Computed values

Formula, Symmetry, Method, Result
MgAg6Ga, No. 2, r2SCAN, interband contribution to ε2 at 3 eV 4.1; interband contribution to ε2 at 5 eV 3.6
Ti5Ru4Ga, No. 123, r2SCAN, dNN(Ti–Ru) 2.62 Å; dNN(Ti–Ga) 2.73 Å
C12H10CuN2O6, No. 9, r2SCAN+rVV10, single-crystal elastic constant C11 22.3 GPa; single-crystal elastic constant C12 16.5 GPa; single-crystal elastic constant C13 18.7 GPa; single-crystal elastic constant C22 38.2 GPa; single-crystal elastic constant C23 10.2 GPa; single-crystal elastic constant C33 100 GPa
Y3Pd3Al8, Immm, r2SCAN, density of states at the Fermi energy 0.35 per eV per atom
YMgAu4Al2, No. 166, r2SCAN, reflectivity for light of wavelength 450 nm 55 %; reflectivity for light of wavelength 550 nm 64 %; reflectivity for light of wavelength 633 nm 74 %; reflectivity for light of wavelength 650 nm 76 %
AgTcF5, No. 15, r2SCAN, dNN(Tc–F) 1.91 Å; dNN(Ag–F) 2.32 Å
Ru2I5Br, Amm2, HSE06, calculated direct gap Eg^dir 0.78 eV; calculated band gap with SOC 0.80 eV; calculated minimum direct band gap with spin-orbit coupling 0.86 eV
Rb3K2PuO6, No. 12, HSE06, calculated energy band gap 3.53 eV
Rb2KSn2Cl7, No. 12, r2SCAN+rVV10, volume 33.9 Å3/atom
BaMgIn2Ga, I-4m2, r2SCAN, electric field gradient Vzz at Ga -2.95 ×10²¹ V/m²; EFG asymmetry (Ga) 0.00; magnitude of the Ga quadrupole coupling constant 12.2 MHz; maximum gallium nuclear quadrupole resonance (NQR) frequency 6.09 MHz
Zr2Pd3Ga4, No. 64, r2SCAN, zirconium 4d occupation number per atom 3.0; centroid of the occupied Zr 4d PDOS (EF = 0) -1.88 eV; palladium 4d occupation number per atom 9.2; centroid of the occupied Pd 4d PDOS (EF = 0) -3.78 eV; gallium 4s occupation number per atom 1.1; centroid of the occupied Ga 4s PDOS (EF = 0) -6.86 eV
YVSeS3, No. 2, r2SCAN+rVV10, enthalpy of formation -1.40 eV per atom
V2Mo, Fmmm, r2SCAN, ħω_p 7.22 eV; rms electron group velocity at EF 5.22 ×10⁵ m/s; resistivity–mean free path product (ρλ) 5.31 ×10⁻¹⁶ Ω m²; plasma frequency along the direction where it is lowest 6.93 eV; ħω_p (max) 7.69 eV; ρλ product along the best axis 4.73 ×10⁻¹⁶ Ω m²
Fe5Ir, No. 65, r2SCAN, density of states at the Fermi energy 0.47 per eV per atom
LiAgCeCl6, No. 163, r2SCAN+rVV10, dNN(Li–Cl) 2.56 Å; dNN(Ce–Cl) 2.63 Å; dNN(Ag–Cl) 2.71 Å
ZrPd4Pt3, No. 71, r2SCAN, reflectivity for light of wavelength 450 nm 57 %; reflectivity for light of wavelength 550 nm 67 %; reflectivity for light of wavelength 633 nm 67 %; reflectivity for light of wavelength 650 nm 66 %
MgFeGe2, No. 63, r2SCAN, magnetic moment 0.00 μB/atom
Mn2Fe5, No. 2, r2SCAN, d ln M/d ln V 0.78; bulk modulus −V(∂P/∂V) 121 GPa
Ca2(CN2)Cl2, No. 12, r2SCAN, electron DOS effective mass 4.1 m₀; effective conduction band density of states (300 K) 2.1e+20 cm^-3; energy difference between the first and second conduction bands 0.39 eV; hole effective mass mh* 2.2 m₀; hole density-of-states effective mass 4.4 m₀; Nv at 300 K 2.3e+20 cm^-3
La5Bi, No. 65, r2SCAN, ρλ along the worst axis 22.5 ×10⁻¹⁶ Ω m²; current spin polarization -12 %
La3Pt6Ga2, No. 229, r2SCAN, average QTAIM charge of La 1.43 e; average QTAIM charge of Pt -0.85 e; average QTAIM charge of Ga 0.42 e
NaSrBi, No. 189, r2SCAN+rVV10 shifted to the HSE06 gap, refractive index perpendicular to the c axis at 589 nm 4.42; c-axis refractive index at 589 nm 3.65
NiPdZn5, No. 123, r2SCAN, dNN(Ni–Zn) 2.43 Å; nearest-neighbour Zn–Zn distance 2.54 Å; dNN(Pd–Zn) 2.63 Å
C5H4NO3PSn, No. 14, r2SCAN+rVV10, average QTAIM charge of N -1.35 e; average QTAIM charge of H 0.08 e; average QTAIM charge of Sn 1.48 e; average QTAIM charge of C 0.08 e; average QTAIM charge of P 3.71 e; average QTAIM charge of O -1.52 e